First-principles data

We ran r2SCAN on an O atom (bonded to 1 In and 2 Zn; 3.42 Å from the defect) at an O vacancy (charge +2; the missing O was bonded to 2 In and 2 Zn; nearest metals Zn at 2.3 Å, In at 2.5 Å, Zn at 3.1 Å, Ga at 3.3 Å and In at 3.3 Å) in low-density amorphous InGaZnO4 (5.24 g/cm³) (remark: such values missed their lab check; a learned potential made the glass) and found that its C_Q(¹⁷O) is 5.44 MHz and its quadrupolar asymmetry is 0.08. When Ru–CH2CCH2 bond cleavage in adsorbed Ru(CH2CCH2), giving Ru* + CH2CCH2*, on Ru(0001) is calculated with rev-vdW-DF2 (remark: this method puts whole depositions too far uphill), the reaction energy E_rxn, non-interacting separate adsorbates is -0.06 eV. When Ge–S bond oxidation in GeH2(OH)-SGeH3 (GeS2 cluster model) by aqueous Br2 (3 further explicit waters, etchant at 1 mol/L, multistep oxidation) is calculated with ωB97M-V/C-PCM//B3LYP-D4 (remark: this method missed its lab check; no saddle was found, so a constrained structure stands in for it; in ωB97M-V/SMD it lies below a neighboring minimum, so is no barrier from that side), the ΔG‡(TS1) vs. separated reactants (S–Br formation, 25 °C) is 31.4 kJ/mol and the Gibbs energy of the fourth transition state relative to the separated reactants (Br-Br breaks, 25 °C) is -20.0 kJ/mol. We ran optB88-vdW//rev-vdW-DF2 on CF2C(O)CC(O)O* on Cu(111) (remark: the same calculation in rev-vdW-DF2 missed its lab check) and found that its ΔE_form (ref. H2O(g), CH4(g), HF(g), H2(g)) is 8.88 eV. When substitutional niobium on the silicon site in alpha-quartz SiO2 (net spin 0 μB at charge +1 and 1 μB at charge 0) is calculated with HISS, the configuration coordinate displacement ΔQ for the +1/0 transition is 3.08 amu^½ Å and the maximum atomic displacement between charge states +1 and 0 is 0.30 angstrom. When an O atom (bonded to 3 In; 3.94 Å from the defect) at interstitial H (charge -1; as H on metal; nearest metals In at 1.8 Å, In at 1.9 Å, In at 2.8 Å, In at 2.9 Å and In at 3.5 Å) in amorphous In2O3 is calculated with HSE06 on r2SCAN geometries (remark: such values missed their lab check; a learned potential made the glass; usually not the lowest form at this charge), the C_Q(¹⁷O) is 4.71 MHz. When the reaction Ru(tmm)(CO)3 → Ru(tmm)(CO)2* + CO (Ru(tmm)(CO)3 = tricarbonyl(trimethylenemethane)ruthenium) at a full inhibitor layer of benzoic acid (bound by PhCOOH + NH2* → C7H5O2* + NH3; 4.3 per nm²) on amorphous Si3N4 with 4.3×10¹⁴ cm⁻² NH2 and 4.3×10¹⁴ cm⁻² NH (1.16 nm² cell, gas at 10 Pa) is calculated with transition-state theory on ωB97M-V//r2SCAN+rVV10 (remark: not checked against measurements; from a constrained structure, not a true saddle; its edge-sharing tetrahedra may be unusually reactive; one patch of a glass that a learned potential made; the final products' energy is unknown; the slab has a lower form; with estimated vibrations), the log10 of the net rate per site in s⁻¹ at 150 °C, for this reaction in the absence of competing ones is -55.2, the log10 of the net rate per site in s⁻¹ at 250 °C, for this reaction in the absence of competing ones is -44.7 and the log10 of the net rate per site in s⁻¹ at 350 °C, for this reaction in the absence of competing ones is -37.5. When acetylacetone (enol) adsorbed on amorphous WO3 with 4.1 OH/nm² (model of the native oxide on W) (1.46 nm² cell) is calculated with optB88-vdW//r2SCAN+rVV10 (remark: not checked against measurements; one patch of a glass that a learned potential made), the adsorption energy for molecular (undissociated) adsorption, negative if favourable is -1.18 eV.